crystal	symmetry	system	theory	result
RbMn3O6	P2/m, No. 10	-	DFT (r2SCAN)	magnetization M 0.00 Bohr magnetons per atom
Hf2IrGe	Cm, No. 8	-	DFT (r2SCAN)	magnetization M 0.00 Bohr magnetons per atom
BaHPO4·H2O	P1, No. 1	-	r2SCAN+rVV10	magnetization M 0.00 Bohr magnetons per atom
GaH3	P21/c, No. 14	-	r2SCAN+D4	magnetization M 0.00 Bohr magnetons per atom
NaBa2VO4(O2)	I4/mcm, No. 140	-	hybrid DFT (HSE06)	theoretical minimum direct energy gap 3.68 eV
Cs2BaSrI6	P21/c, No. 14	-	r2SCAN+rVV10	density ρ 4.29 g cm⁻³; signed distance to the hull of all other phases (positive above) 25 meV/atom; cohesive energy E_c 3.37 eV per atom
EuNi2Si2	I4/mmm, No. 139	-	DFT-PBE	maximum on-site magnetic moment 6.57 μB; μ_0M_s 0.00 T; magnitude of the spin polarisation of the Fermi-level density of states 0.0 %; magnetic energy difference ΔE = E_other − E_FM (lowest-energy other order) -17 meV per magnetic atom
BaSmFe2O5	P4/mmm, No. 123	-	r2SCAN+U	mean atomic volume 13.1 Å³/atom
W2Cl7	P42/mmc	-	r2SCAN+U+rVV10	maximum on-site magnetic moment 1.84 μB; μ_0M_s 0.00 T; magnetic energy difference ΔE = E_other − E_FM (lowest-energy other order) -40.2 meV per magnetic atom
Ni2MnO3	P-3m1, No. 164	double counting: following, kelvin: 600	PBEsol+DMFT at 600 K	magnetic-ion contribution to the states at the poorer edge of the DMFT gap (0 if there is no gap or a wide band sets it) 0.0 %
La3MnN5	I4/mcm	double counting: following, kelvin: 600	PBEsol+DMFT at 600 K, paramagnetic	paramagnetic DMFT band gap 0.0 eV; m*/m_DFT from DMFT 1.5; DMFT-calculated electronic heat capacity coefficient per f.u. 24.4 mJ/(mol K²); maximum single-axis long-lived local moment of the paramagnetic phase from DMFT 0.7 μB; maximum root-mean-square z component of the instantaneous local moment in DMFT 1.90 μB
KAs2Te	P21/m, No. 11	-	r2SCANh	magnetization M 0.00 Bohr magnetons per atom
Cs3Mn2O8	R-3m, No. 166	double counting: following, kelvin: 600	PBEsol+DMFT at 600 K	magnetic-ion contribution to the states at the poorer edge of the DMFT gap (0 if there is no gap or a wide band sets it) 0.0 %
Ni2MnTeO6	R3, No. 146	-	DFT (r2SCAN)	magnetization M 0.50 Bohr magnetons per atom
AgAlCl4	I-4	-	DD-r2SCANH with spin-orbit coupling	DD-r²SCANH E_g(min. direct) − E_g(fundamental) 0.15 eV
Pa2O3Cl4	C2/m, No. 12	-	r2SCAN+rVV10	density ρ 5.23 g cm⁻³; signed distance to the hull of all other phases (positive above) 2 meV/atom; cohesive energy E_c 6.06 eV per atom